formula & symmetry & system & theory & work function [eV] \\
\hline
B2 CoAl & Pm-3m & (110) surface, 8.0 Å film & GGA-PBE & 4.87 \\
AsBa2CSc & P-6m2 & (11-20) slab, 8.3 Å thick & GGA-PBE & 2.65 \\